{"compound": "rhombohedral silver yttrium oxide AgYO2", "space_group": "R-3m", "system": "constrained to the KYO2 lattice", "method": "mBJ", "calculated minimum vertical band gap [eV]": 3.140}